Simulation summary

When the $\mathrm{B_{Ge}}$ defect in diamond-cubic germanium [Fd$\bar{3}$m, No. 227] (charge state -1) is calculated with DFT-PBEsol (remark: from a small supercell, whose images affect the defect strongly), the radial distance R of the 4 nearest Ge atoms from B is 2.16 Å.